atomic hydrogen on an amorphous SiO₂ surface with 4.1 OH groups per nm², θ = 0.69 nm⁻²
functional: r2SCAN+rVV10
remark: this method missed its lab check; one small patch, and a learned potential made the glass; the surface is metastable, as it has a lower form
E_slab+ads − E_slab − E_ads,free: -0.11 eV
E_ads (vs. ½ H₂): 2.23 eV

gas-phase reaction RuO4 + Si(OH)(OSiH3)3 → RuO3(OSi(OSiH3)3)(OH), second reactant: a molecular model of a lone silanol; surface modeled: silica
functional: r2SCAN-D4//ωB97X-D3(BJ)
remark: not checked against measurements
enthalpy of activation at 298 K (singlet pathway, from separated reactants): 95.0 kJ/mol

Ru (0001), bare, reaction RuO4 → RuO4* (between the inhibitors) at a full inhibitor layer of butylphosphonic acid (bound by BuPO3H2 → PC4H10O3* + ½ H2; 5.7 per nm²), less one molecule per cell,, A = 1.57 nm², P = 10 Pa
functional: transition-state theory on r2SCAN+rVV10
remark: not checked against measurements; from a constrained structure, not a true saddle; other bonds change too; the adsorbed precursor is ionized, so this holds only at about one per cell; the reference layer relaxed to a lower form; the top may be a constrained point on the way into the layer; with estimated vibrations
base-10 logarithm of the Arrhenius A factor for reaction from the adsorbed precursor state in s⁻¹ at 250 °C: 11.7
log10 of the rate constant from the adsorbed state in s⁻¹ at 250 °C: 11.9

gas-phase dissociative ionization e⁻ + GaH2(NHtBu) → GaH(NHtBu) + H⁺ + 2 e⁻
functional: B2GP-PLYP-D3(BJ)//ωB97X-D3(BJ)
remark: not checked against measurements
minimum energy thermochemically required for the reaction at 0 K: 16.96 eV

a 6-atom Ta cluster on W(110), unreacted with the surface
functional: RPBE
remark: the same calculation in r2SCAN+rVV10 missed its lab check
energy of the heaped or upright form less the flat-lying form: 1.15 eV

gaseous CF3OO⁺, triplet, in loosely held pieces, cation of: trifluoromethylperoxyl radical
functional: r2SCAN-D4//ωB97X-D3(BJ)
remark: the singlet is spin-contaminated, so the true gap is probably about twice this
singlet–triplet splitting ΔE_ST (singlet minus triplet, no ZPE): 0.45 eV

gas-phase reaction MgFCl → MgCl + F
functional: ωB97M(2)//PBE0-D3(BJ)
remark: not checked against measurements
reaction enthalpy for bond cleavage at 298 K: 561.9 kJ/mol

Cu_Ni substitutional defect in amorphous Ni₅₀Zr₅₀, site-averaged
functional: PBEsol on r2SCAN geometries
remark: the same calculation in r2SCAN missed its lab check; a learned potential made the glass; only 1 site gave a value; sites were chosen for an easy hop of the host's atom
vacancy-assisted diffusion activation energy measured from the Ni self-diffusion value (difference of migration barriers, less the binding to the vacancy): -0.02 eV